First-principles data

1. TiPtCoAl (F4̄3m): PET-OMat-S (machine-learned potential) (remark: not the ground state) mean atomic volume 14.1 A^3/atom
2. LaCo2Ga2B (P4/mmm): r²SCAN heat of formation -0.44 eV atom⁻¹
3. BeCd₃Se₂Te₂ (Cmm2): GGA-PBEsol (remark: doubtful) average ε∞ 8.280, isotropically averaged refractive index n(λ → ∞) 2.878
4. CdSnO₃ (Cmcm): HSE theoretical density 7.716 g/cm3, nearest-neighbor distance averaged over all atoms 2.111 Å, lattice parameter a 3.092 Å, b-axis length 10.30 Å, lattice parameter c 7.541 Å, average nearest-neighbor distance at the 8-coordinate Cd site 2.469 Å [measured: CdSnO3 (perovskite type, Pnma): density = 7.615 g/cm³ (X-ray cell volume)]
5. Al₅N₃O₃ (Pmm2): SCAN mean atomic volume 11.2 A^3/atom
6. ScAl₄P₅ (I4̄): r²SCAN (remark: without LO-TO splitting) highest phonon wavenumber at q = 0 (without LO–TO splitting) 422 cm⁻¹
7. La₂Rh₄NiPdB₂ (I4/mmm): GGA-PBEsol (remark: without LO-TO splitting) highest phonon wavenumber at q = 0 (without LO–TO splitting) 602 cm⁻¹
8. HfPdCu (P4/nmm): PET-OMat-S (machine-learned potential) mean atomic volume 16.3 A^3/atom
9. CsRb₃C₄N₄ (Fmm2): N12 G_VRH 4.35 GPa, Young's modulus E in the Hill approximation 11.67 GPa, ΔH_mix relative to RbCN (Pmmn) and CsCN (Pmmn) 3.347 meV atom⁻¹, Poisson's ratio (Voigt–Reuss–Hill average) 0.342, longitudinal wave velocity of the polycrystalline aggregate 2.716 km s⁻¹, shear sound speed (polycrystalline) 1.329 km s⁻¹
10. cubic ZrPt₃, (001) plane strained biaxially by -0.75%: EAM (force field) (remark: without LO-TO splitting) highest phonon wavenumber at q = 0 (without LO–TO splitting) 179 cm⁻¹
11. In₅As₄Sb (Imm2): r²SCAN theoretical density 5.554 g/cm3, nearest-neighbor distance averaged over all atoms 2.662 Å, lattice parameter a 4.386 Å, b-axis length 21.93 Å, lattice parameter c 6.190 Å, average nearest-neighbor distance at the 4-coordinate In site 2.686 Å
12. MoAl₂ (Cmcm): HSE (remark: doubtful: it includes the strain energy of another functional's geometry) heat of formation -0.35 eV atom⁻¹
13. Sr₃STe₂ (P3̄m1): GGA-PBEsol mean atomic volume 32.6 A^3/atom
14. BaYPt₂ (P4/mmm): optB88-vdW (remark: doubtful: it includes the strain energy of another functional's geometry) heat of formation -1.07 eV atom⁻¹
15. Sc₂TaNbGe₂ (P4̄m2): MACE-MPA-0 (machine-learned potential) (remark: without LO-TO splitting) highest phonon wavenumber at q = 0 (without LO–TO splitting) 221 cm⁻¹
16. YZnSi (I41md), on the lattice of LaZnSi: HISS N(E) within ~0.2 eV of EF 0.335 states/eV per atom
17. anti-ThCr2Si2-type Gd₂BiO₂, (001) plane strained biaxially by -2%: HSE net magnetization 2.80 μB/atom
18. Sc₂PbTiO₆ (R3), (0001) plane strained biaxially by +2.4%: r2SCAN+rVV10 mean atomic volume 12.7 A^3/atom
19. Zr₂AuAg (I4/mmm): HSE heat of formation -0.20 eV atom⁻¹
20. TiPtGe (P6̄m2): SevenNet-l3i5 (machine-learned potential) (remark: without LO-TO splitting) highest phonon wavenumber at q = 0 (without LO–TO splitting) 235 cm⁻¹
21. CsRbLi₂SnSe₄ (P2): r²SCAN (remark: without LO-TO splitting) highest phonon wavenumber at q = 0 (without LO–TO splitting) 361 cm⁻¹
22. FeCo₂AlC (P4/mmm), (100) plane strained biaxially by -1%: MACE-MPA-0 (machine-learned potential) mean atomic volume 10.3 A^3/atom
23. YPd (Cmcm), +2.4% uniaxial strain parallel to [010]: MACE-MPA-0 (machine-learned potential) (remark: without LO-TO splitting) highest phonon wavenumber at q = 0 (without LO–TO splitting) 140 cm⁻¹
24. CuAl₂PS₂ (I4̄m2): B1WC theoretical band gap 2.27 eV